{"formula": "bare MgO(100) surface", "case": "band of the umbrella of CH3 bonded to Mg and Si (one mode per cell) at the reacting site after the step SiMe3(NMe2) → SiMe3* + NMe2*, in-plane cell area of 1.4 nm²", "xc": "rev-vdW-DF2", "remark": "such values missed their lab check in r2SCAN+rVV10; the product may have lower forms", "harmonic vibrational frequency [cm^-1]": 1214}
{"formula": "ordered Hf0.5Zr0.5O2", "sg": "Pc", "case": "complex of H in an interstitial position and a W substitutional on Hf, polar orthorhombic phase, Hf and Zr in alternate (001) planes, charge +1, C1 symmetry, local vibrational mode: the 3rd highest of 3, a bend or wag of H across its bond to O", "xc": "PBEsol at r²SCAN's lattice", "remark": "may lie within the host's longitudinal optical band", "harmonic frequency [cm^-1]": 782}
{"formula": "bixbyite In2O3", "sg": "Ia-3", "case": "Hf on In's site next to interstitial O, charge -1, C1 symmetry, local vibrational mode: the 2nd highest of 5", "xc": "r2SCAN", "remark": "its lab check passed, but had no case like this", "harmonic frequency [cm^-1]": 690, "harmonic vibrational frequency (80-site supercell, single k-point) [cm^-1]": 714, "harmonic frequency ω with the defect oxygen atom labeled as ¹⁸O instead of ¹⁶O [cm^-1]": 684}
{"formula": "bare (0001) surface of α-Al2O3", "case": "band of the rock of CH3 bonded to Si (mixed with the Si-C stretch of CH3 bonded to Si; antisymmetric Si-C stretch of CH3 bonded to Si; the 4th highest in wavenumber of 4 such; 2 modes per cell) at the reacting site after the step SiMe3Cl → SiMe3* + Cl*, in-plane cell area of 1.4 nm²", "xc": "r²SCAN+rVV10", "remark": "such values missed their lab check in r2SCAN+rVV10; other bonds also changed, which the equation doesn't show; the product may have lower forms", "mean harmonic wavenumber weighted by IR intensity [cm^-1]": 674}
{"formula": "bare GaN(10-10) surface", "case": "band of the antisymmetric Ga-N stretch of N bonded to three Ga and Mo (mixed with the Ga-N stretch of N bonded to three Ga and Mo; the 2nd highest in wavenumber of 3 such; one mode per cell) at the reacting site after the step MoO2Cl2 → MoO2Cl* + Cl*, in-plane cell area of 1.0 nm²", "xc": "PBEsol", "remark": "the product may have lower forms", "harmonic vibrational frequency [cm^-1]": 524}
{"formula": "bare Ru(0001)", "case": "band of the bend of CH bonded to two C, Pt and Ru (the 7th highest in wavenumber of 8 such; 2 modes per cell) at the reacting site after the step Pt(MeCp)Me3 → C9H15Pt* + H* (Pt(MeCp)Me3 dissociates at a C-H bond of the ring's methyl), 1.0 nm² cell", "xc": "rev-vdW-DF2", "remark": "such values missed their lab check in r2SCAN+rVV10; the product may have lower forms", "mean harmonic wavenumber weighted by IR intensity [cm^-1]": 742}
{"formula": "β-Si3N4(0001) with 6.0 NH2 and 6.0 NH per nm²", "case": "band of the Hf-N stretch of N bonded to two C and Hf (mixed with the rock of CH3 bonded to N; one mode per cell) at the reacting site after the step N-H* + Hf(NMe2)4 → N-Hf(NMe2)3* + HNMe2, 1.5 nm² cell", "xc": "r²SCAN+rVV10", "remark": "such values missed their lab check in r2SCAN+rVV10; the product may have lower forms; less sure, as it couples to atoms that were held", "harmonic vibrational frequency [cm^-1]": 528, "harmonic frequency of the deuterated isotopologue (D replacing H) [cm^-1]": 465}
{"formula": "AlN(10-10) fully covered with Al–OH and N–H groups (one adsorbate per top-layer Al or N)", "case": "band of the Al-O stretch of OH bonded to Al (mixed with the motion of the slab's own bonds; one mode per cell) at the reacting site after the step O-H* + Hf(NMe2)4 → O-Hf(NMe2)3* + HNMe2, in-plane cell area of 0.9 nm²", "xc": "r²SCAN+rVV10", "remark": "noisy force constants; the product may have lower forms", "harmonic vibrational frequency [cm^-1]": 792, "harmonic frequency of the deuterated isotopologue (D replacing H) [cm^-1]": 770}
{"formula": "Si(100)-(2×1), with one H on each dimer atom", "case": "band of the bend of CH bonded to two C and Ru (mixed with the C-C stretch of CH bonded to two C and Ru; the 3rd highest in wavenumber of 5 such; 3 modes per cell) at the reacting site after the step Si-H* + Ru(EtCp)(dmpd) → Si-Ru(EtCp)* + Hdmpd (dmpd = 2,4-dimethylpentadienyl), 1.2 nm² cell", "xc": "rev-vdW-DF2", "remark": "the product may have lower forms", "mean harmonic wavenumber weighted by IR intensity [cm^-1]": 1009}
{"formula": "hydroxylated monoclinic HfO2(-111), with 2.3 terminal OH and 2.3 bridging OH per nm²", "case": "band of the antisymmetric C-F stretch of CF bonded to C and two F (the lower in wavenumber of 2 such; one mode per cell) at the reacting site after the step OH* + CF3COOH → O2CCF3* + H2O, 1.3 nm² cell", "xc": "rev-vdW-DF2", "remark": "such values missed their lab check in r2SCAN+rVV10; the product may have lower forms", "harmonic vibrational frequency [cm^-1]": 1078}
{"formula": "bare W(110)", "case": "band of the antisymmetric deformation of CH3 bonded to N (the higher in wavenumber of 2 such; 2 modes per cell) at the reacting site after the step SiMe3(NMe2) → SiMe3* + NMe2*, 1.1 nm² cell", "xc": "PBEsol", "remark": "such values missed their lab check in r2SCAN+rVV10; the product may have lower forms", "mean harmonic wavenumber weighted by IR intensity [cm^-1]": 1407}
{"formula": "SiO2(101) (α-cristobalite, 4.9 single silanols/nm²)", "case": "band of the O-H stretch of weakly hydrogen-bonded OH bonded to Si (one mode per cell) at the reacting site before the step O-Ru(EtCp)* + N2H4 → O-Ru(NHNH2)* + EtCpH (earlier: Ru(EtCp)(dmpd) binds at O-H and loses dmpd as Hdmpd; dmpd = 2,4-dimethylpentadienyl), in-plane cell area of 1.6 nm²", "xc": "rev-vdW-DF2", "remark": "such values missed their lab check in r2SCAN+rVV10", "harmonic vibrational frequency [cm^-1]": 3521}
{"formula": "zinc-blende Si0.5Ge0.5", "case": "complex of O in an interstitial position and a B substitutional on Ge, an ordered alloy, charge -1, Cs symmetry, local vibrational mode: the 2nd highest of 11", "xc": "HSE06 at r²SCAN's lattice", "harmonic vibrational frequency (64-site supercell, single k-point) [cm^-1]": 780}
{"formula": "HfSiO4", "sg": "I41/amd", "case": "B on Si's site next to P on Si's site, charge 0, Cs symmetry, local vibrational mode: the 2nd highest of 6, mostly of atoms other than the defect's P and B, in a phonon gap", "xc": "HSE06 at r²SCAN's lattice", "remark": "its lab check passed, but had no case like this", "harmonic frequency [cm^-1]": 856}
{"formula": "ZB GaAs", "case": "complex of an O substitutional on As and antisite Ga on the As sublattice, charge -1, Cs symmetry, local vibrational mode: the highest of 2 found about its light atoms", "xc": "RPBE at r²SCAN's lattice", "harmonic vibrational frequency (64-site supercell, single k-point) [cm^-1]": 375}
{"formula": "hydroxylated (001) face of monoclinic-phase ZrO2 with bridge-bonded OH at an areal density of 7.5 nm⁻²", "case": "band of the antisymmetric deformation of CH3 bonded to Si (6 modes per cell) at the reacting site after the step O-H* + SiMe3(NMe2) → O-SiMe3* + HNMe2, in-plane cell area of 1.1 nm²", "xc": "rev-vdW-DF2", "remark": "such values missed their lab check in r2SCAN+rVV10; the product may have lower forms", "mean harmonic wavenumber weighted by IR intensity [cm^-1]": 1414}
{"formula": "bare molybdenum (110) substrate", "case": "band of the rock of CH3 bonded to Mo and Si (the 3rd highest in wavenumber of 3 such; one mode per cell) at the reacting site after the step SiHMe3 → SiMe3* + H*, in-plane cell area of 1.1 nm²", "xc": "PBEsol", "remark": "such values missed their lab check in r2SCAN+rVV10; the product may have lower forms", "harmonic vibrational frequency [cm^-1]": 671}
{"formula": "bare Ir(111)", "case": "band of the wag of NH2 bonded to two Ir (the higher in wavenumber of 2 such; one mode per cell) at the reacting site after the step N2H4 → NH2* + NH2* (N2H4 dissociates at its N-N bond), 1.0 nm² cell", "xc": "rev-vdW-DF2", "remark": "such values missed their lab check in r2SCAN+rVV10; the product may have lower forms", "harmonic vibrational frequency [cm^-1]": 841}
{"formula": "hydroxyl-terminated hexagonal La2O3(0001) with a surface OH density of 10.0 nm⁻²", "case": "band of the O-H stretch of OH bonded to three La (3 modes per cell) at the reacting site before the step O-H* + HfCl4 → O-HfCl3* + HCl, in-plane cell area of 1.2 nm²", "xc": "PBEsol", "remark": "such values missed their lab check in r2SCAN+rVV10; one of several forms of this termination", "mean harmonic wavenumber weighted by IR intensity [cm^-1]": 3717}
{"formula": "amorphous InGaZnO4 with a surface OH density of 6.9 nm⁻²", "case": "loss peak (mostly the O-H stretch of hydrogen-bonded OH bonded to two Zn) in the infrared difference spectrum (after less before, reacting groups only, field normal to the surface, 20 cm-1 line width) of the step O-AlCl2* + H2O → O-AlCl(OH)* + HCl (earlier: AlCl3 monomer binds at O-H and loses Cl as HCl), in-plane cell area of 1.2 nm²", "xc": "r²SCAN+rVV10", "remark": "such values missed their lab check in r2SCAN+rVV10; one small patch, and a learned potential made the glass; noisy force constants; the product may have lower forms", "harmonic vibrational frequency [cm^-1]": 3651}
{"formula": "bare monoclinic WO3 (001) slab", "case": "band of the antisymmetric Hf-Cl stretch of Cl bonded to Hf (one mode per cell) at the reacting site after the step HfCl4 → HfCl3* + Cl*, in-plane cell area of 1.1 nm²", "xc": "r²SCAN+rVV10", "remark": "such values missed their lab check in r2SCAN+rVV10; the product may have lower forms", "harmonic vibrational frequency [cm^-1]": 400}
{"formula": "Ge(100)-(2×1), with one OH and one H on each dimer, and every OH on the same side of the row", "case": "band of the Ge-O stretch of OH bonded to Ge (3 modes per cell) at the reacting site after the step O-H* + SiMe3(NMe2) → O-SiMe3* + HNMe2, 1.3 nm² cell", "xc": "r²SCAN+rVV10", "remark": "the product may have lower forms", "mean harmonic wavenumber weighted by IR intensity [cm^-1]": 654, "harmonic frequency of the deuterated isotopologue (D replacing H) [cm^-1]": 642}
{"formula": "2H-WSe2", "sg": "P6_3/mmc", "case": "complex of H in an interstitial position and a Cl substitutional on Se, 2H polytype, at the measured lattice, charge -1, Cs symmetry, local vibrational mode: the 2nd highest of 3", "xc": "PBEsol", "harmonic frequency [cm^-1]": 1234}
{"formula": "4H-SiC(0001) slab with one H adsorbed on every first-layer Si atom", "case": "band of the rock of CH3 bonded to N (mixed with the antisymmetric deformation of CH3 bonded to N; the highest in wavenumber of 3 such; 3 modes per cell) at the reacting site after the step Si-H* + Hf(NMe2)4 → Si-Hf(NMe2)3* + HNMe2, in-plane cell area of 1.0 nm²", "xc": "PBEsol", "remark": "the product may have lower forms", "mean harmonic wavenumber weighted by IR intensity [cm^-1]": 1231}